RbLiSnBr5Cl (P1) by r2SCAN => alloy formation enthalpy from the P312 parent compounds RbLiSnCl6 and RbLiSnBr6 -0.423 meV atom⁻¹